DFT results

harmonic transition-state theory on r2SCAN+rVV10//rev-vdW-DF2 gives SiH3CH3* dissociation to SiH2CH3* + H* on the (111) face of Si-terminated CoSi2 carrying 6.3 CH2CHCH2 per nm² (1.12 nm² surface supercell) (remark: the same calculation in rev-vdW-DF2 missed its lab check on clean surfaces' barriers; the surface itself rearranges; the layer rearranges into a higher form than its reference, and a lower one may exist; the search may have missed a lower arrangement of the layer; no saddle was found on the path) a log10(k_rev/s⁻¹) at 300 °C, per site at unit coverages of -1.5.

harmonic transition-state theory on RPBE//rev-vdW-DF2 predicts that the step in which adsorbed MoO2I2 and adsorbed Al react to give adsorbed MoO2I and adsorbed AlI on Mo(111) (remark: a pose with a barely broken bond is lower; the barrier may be far too high, as the path may not begin at the reactant's lowest pose) has a log10(k_rev/s⁻¹) at 300 °C, per site at unit coverages of 7.0.

harmonic transition-state theory on RPBE//rev-vdW-DF2 gives the reaction Rh(C2H4)2(Cp)* → Rh(C2H4)(Cp)* + C2H4* on Rh(111) (remark: an adsorbate's ring lies on the surface, and has nearly left its metal; a lower path, on which other bonds change too, may exist) a log10(k_rev/s⁻¹) at 300 °C, per site at unit coverages of -6.4.

harmonic transition-state theory on rev-vdW-DF2 predicts that the bond-breaking step HCOOH* → CHOH* + oxygen adatom on ruthenium (0001) with a preadsorbed CH2CHCHCH2 density of 2.0 nm⁻² (1.02 nm² surface supercell) (remark: this method missed its lab check on clean surfaces' barriers; an adsorbed state may be short-lived) has a log10(k_rev/s⁻¹) at 300 °C, per site at unit coverages of 2.6.

harmonic transition-state theory on RPBE//rev-vdW-DF2 predicts that C2H6* → C2H5* + H* on Ir(100) has a log10(k_rev/s⁻¹) at 300 °C, per site at unit coverages of 7.2 and a log10 of the reactive sticking probability at 300 °C of -8.2.